## tetragonal Mn₄Al₃ (space group I4/mmm)
PET-OMat-S (machine-learned potential) results
wavenumber of the lowest-lying optical phonon at the Brillouin zone centre (negative if imaginary): 133.8 cm^-1

## tetragonal TiCr₂Ag₉ (space group P4/mmm)
MACE-MPA-0 (machine-learned potential) results
wavenumber of the lowest-lying optical phonon at the Brillouin zone centre (negative if imaginary): 53.71 cm^-1

## tetragonal Pb₂ZrHfO₆ (space group P4mm)
DFT (PBEsol) results
wavenumber of the lowest-lying optical phonon at the Brillouin zone centre (negative if imaginary): -56.19 cm^-1
ε_∞ (isotropic average): 6.168
isotropically averaged refractive index n(λ → ∞): 2.484
linear birefringence (e-ray index minus o-ray index): -0.076

## tetragonal Ge₃ZrO₈ (space group P4̄2m)
DFT (r2SCAN) results
wavenumber of the lowest-lying optical phonon at the Brillouin zone centre (negative if imaginary): -197.4 cm^-1
ε_∞ (isotropic average): 4.565
isotropically averaged refractive index n(λ → ∞): 2.137

## tetragonal MnNiN₂ (space group I4̄2d)
PET-OMat-S (machine-learned potential) results
wavenumber of the lowest-lying optical phonon at the Brillouin zone centre (negative if imaginary): 79.21 cm^-1

## ZnLuAlSe4 (space group I-4)
DFT (PBEsol) results
wavenumber of the lowest-lying optical phonon at the Brillouin zone centre (negative if imaginary): 59.62 cm^-1

## rhombohedral NaLi₂WF₆ (space group R3̄)
SevenNet-l3i5 (machine-learned potential) results
wavenumber of the lowest-lying optical phonon at the Brillouin zone centre (negative if imaginary): 88.94 cm^-1

## orthorhombic SiSe₂, +3% biaxial strain parallel to (001)
r2SCAN+D3(BJ) results
wavenumber of the lowest-lying optical phonon at the Brillouin zone centre (negative if imaginary): 41.76 cm^-1

## Sr2Au2TiSe5 (space group C2/m)
SevenNet-l3i5 (machine-learned potential) results
wavenumber of the lowest-lying optical phonon at the Brillouin zone centre (negative if imaginary): -97.91 cm^-1

## CoNi2Ga (space group P4/mmm), -2% biaxial strain in the (001) plane
hybrid DFT (HSE06) results
wavenumber of the lowest-lying optical phonon at the Brillouin zone centre (negative if imaginary): 174.0 cm^-1

## V2Fe2Co3 (space group R3m)
SevenNet-0 (machine-learned potential) results
wavenumber of the lowest-lying optical phonon at the Brillouin zone centre (negative if imaginary): 43.10 cm^-1

## ScCo2 (space group Fd-3m), on the lattice of UCo2
DFT (PBEsol) results
wavenumber of the lowest-lying optical phonon at the Brillouin zone centre (negative if imaginary): 155.3 cm^-1